amorphous SiO₂ surface with an OH density of 4.1 nm⁻², reaction O-[C4H12NSi]* + Ti(NMe2)4 → O-Ti(NMe2)3* + [C4H12NSi]NMe2 (Ti(NMe2)4 = tetrakis(dimethylamido)titanium) at a full inhibitor layer of bis(dimethylamino)dimethylsilane (bound by SiMe2(NMe2)2 + H* → SiC4H12N* + C2H7N; 2.1 per nm²), supercell area of 1.45 nm² | ωB97M-V//r2SCAN+rVV10 (remark: not checked against measurements; an unconfirmed saddle; one patch of a glass that a learned potential made; the slab has a lower form) | transition-state energy (relative to the separated reactants): 1.33 eV | activation barrier (from the adsorbed state): 2.12 eV